Calculated properties

1. bare MgO(100), surface Mg atom (bonded to 4 O, and to O of the adsorbate; level with the adsorbate-free surface's top heavy atom; one of 3 alike) beside intact adsorbed Mo(CO)6, coverage 0.71 per nm²: r2SCAN+rVV10 (remark: a bond of the surface opens) shortest bond length Mg-O 2.00 Å, longest bond length Mg-O 2.08 Å, bond length Mg-O (to the adsorbate) 2.26 Å